| Formula | System | Functional | Remark | Lowest principal value of the force dipole tensor at defect charge q = +2, Fermi level at the top of the valence band (positive when it dilates the crystal) [eV] | Middle eigenvalue of the elastic dipole tensor, charge state +2, E<sub>F</sub> at the valence band maximum (positive for lattice expansion) [eV] | Largest eigenvalue of the defect force-dipole tensor at charge +2, with the Fermi level at the valence band edge (positive when the defect expands the lattice) [eV] |
|---|---|---|---|---|---|---|
| alpha-quartz silicon dioxide | Zr<sub>Si</sub>–N<sub>O</sub> complex, ground-state configuration in each charge state | DD-r2SCAN | the supercell may bias an open shell's anisotropy; depends on the cell's size; not checked against measurements | -21.0 | 3.7 | 16.3 |